Simulation summary

Within r²SCAN+rVV10, a single S adatom on bare InP(110) (remark: probably depends on the cell's size) is found to have a closest P separation at the energetically most favourable adsorption site of 2.07 Å, a zad − z_top(clean) at the lowest-energy site of 0.87 Å, a Bader charge at the lowest-energy site of -0.76 e and an adatom spin moment magnitude (Hirshfeld) at the preferred adsorption site of 0.00 μ_B.